Computed values

HSE06 on r2SCAN geometries gives an O atom (bonded to 1 In and 3 Zn; 2.92 Å from the defect) at an O vacancy holding one H (charge +1; as H on metal; the missing O was bonded to 1 In, 1 Ga and 2 Zn; nearest metals Zn at 1.9 Å, In at 2.0 Å, Ga at 2.9 Å, Zn at 3.5 Å and Zn at 3.6 Å) in amorphous In-Ga-Zn oxide (In:Ga:Zn = 5:1:6) (remark: such values missed their lab check; a learned potential made the glass; includes a lasting rearrangement of the glass; the sign means little, as η is near 1) a C_Q(¹⁷O) of 0.73 MHz. LAK on r2SCAN geometries gives an O atom (bonded to 1 In, 1 Ga and 2 Zn; 3.51 Å from the defect) at an O vacancy (charge 0; the missing O was bonded to 2 In and 2 Zn; nearest metals Zn at 1.7 Å, In at 1.9 Å, In at 2.1 Å, Zn at 2.6 Å and Zn at 3.2 Å) in amorphous InGaZnO4 quenched at 270 K/ps (remark: such values missed their lab check; a learned potential made the glass) a C_Q(¹⁷O) of 2.56 MHz. r2SCAN predicts that an O atom (bonded to 1 In and 3 Zn; 3.10 Å from the defect) at interstitial H (charge -1; as a hydroxyl; nearest metals In at 2.6 Å, In at 2.6 Å, Zn at 2.7 Å, In at 2.7 Å and In at 2.9 Å) in amorphous indium zinc oxide with an atomic In:Zn ratio of 1:1 (remark: such values missed their lab check; a learned potential made the glass; it may ionize in a larger cell; metals trap two of the electrons, and in HSE06 such forms are almost never as stable as charge +1; the sign means little, as η is near 1) has a C_Q(¹⁷O) of -2.59 MHz and an electric-field-gradient (EFG) asymmetry η of 0.94. HSE06 on r2SCAN geometries predicts that an O atom (bonded to 1 In, 1 Ga and 1 Zn at 1.82 to 2.12 Å) in amorphous 1:2:1 indium-gallium-zinc oxide (undefected host, quenched structure no. 1) (remark: such values missed their lab check; a learned potential made the glass) has a C_Q(¹⁷O) of 4.77 MHz.